Calculations on Be (10-11) on tetragonal PbTiO₃ (100) with r2SCAN+rVV10 yield a shortest interatomic distance across the interface of 1.56 Å and an interface dipole potential step ΔV of 1.55 eV.